{"compound": "WRu4Al3 intermetallic", "space_group": "I4/mmm, no. 139", "system": "Ga_Al defect (site 1 of 2), 1 out of 12", "method": "DFT-PBEsol", "density of states within about 0.4 eV of the Fermi energy [states/eV per atom]": 0.383}
{"compound": "Se", "space_group": "Cmcm, no. 63", "system": "(0 0 1) facet, 11.3 Å thick film", "method": "HSEsol", "remark": "doubtful: it includes the strain energy of another functional's geometry", "surface formation energy [J/m^2]": -0.27, "lab value": "Se (P3121): mean surface energy 0.291 J/m² (sessile drop)"}
{"compound": "niobium nickel germanide (Nb2NiGe2)", "space_group": "C2/m, no. 12", "system": "(1 0 0) facet, 4.3 Å thick film", "method": "DFT-HSE06", "remark": "doubtful: it includes the strain energy of another functional's geometry", "surface formation energy [J/m^2]": 1.95}
{"compound": "AgBi3O4Br2", "space_group": "Amm2, no. 38", "system": "(1 1 0) facet, 7.8 Å thick film", "method": "HSE12", "computed Eg (direct) [eV]": 3.231}
{"compound": "TiMo2Mn intermetallic", "space_group": "F-43m, no. 216", "system": "neutral Ti_Mn defect, 32-atom supercell, referenced to the pure elements", "method": "DFT-r2SCAN", "formation energy E_f [eV]": -0.29}
{"compound": "RaCuB2O5", "space_group": "C2", "method": "DFT-HSE06", "remark": "doubtful", "computed largest energy gap near the Fermi level [eV]": 3.877}
{"compound": "barium molybdenum sulfide (Ba2MoS4)", "space_group": "I4/mmm, no. 139", "method": "DFT-PBEsol", "density of states within about 0.4 eV of the Fermi energy [states/eV per atom]": 0.458}
{"compound": "Cd8Te3Se4S", "space_group": "P3m1, no. 156", "method": "DFT-r2SCAN", "average electron effective mass [m₀]": 0.10}
{"compound": "TaCo2Al", "space_group": "Fm-3m", "system": "As substituting for Co, 1 in 16", "method": "AM05", "remark": "doubtful: it includes the strain energy of another functional's geometry", "energy of substitution [eV]": 2.01}
{"compound": "Na2CdSTe", "space_group": "P3m1, no. 156", "system": "(11-20) facet, 9.1 Å thick film", "method": "DFT-HSE06", "computed energy band gap [eV]": 2.61}
{"compound": "thallium mercury chloride (TlHgCl3)", "space_group": "Pnma, no. 62", "system": "(0 1 0) facet, 4.3 Å thick film", "method": "DFT-PBEsol", "average distance from each atom to its closest neighbor [Å]": 2.575, "film thickness t from the outermost nuclear positions [Å]": 3.157, "smallest interatomic separation [Å]": 2.432}
{"compound": "Fe3Ni5 intermetallic", "space_group": "R3m, no. 160", "system": "(11-20) facet, 3.7 Å thick film", "method": "DFT-PBEsol", "surface formation energy [J/m^2]": 2.65}
{"compound": "GaAlAsSb", "space_group": "R3m, no. 160", "method": "DFT (LDA)", "remark": "doubtful: it includes the strain energy of another functional's geometry", "formation energy [eV atom⁻¹]": -0.25}
{"compound": "francium copper silver antimonide (Fr3Cu2AgSb2)", "space_group": "C2/m, no. 12", "method": "N12", "mean atomic volume [Å³/atom]": 36.5}
{"compound": "LaPtPdIn intermetallic", "space_group": "R3m, no. 160", "system": "(11-20) facet, 9.2 Å thick film", "method": "DFT-HSE06", "remark": "doubtful: it includes the strain energy of another functional's geometry", "surface formation energy [J/m^2]": 1.11}
{"compound": "Sc5Co2 intermetallic", "space_group": "C2/c, no. 15", "method": "r2SCAN+rVV10", "density of states within about 0.4 eV of the Fermi energy [states/eV per atom]": 1.060}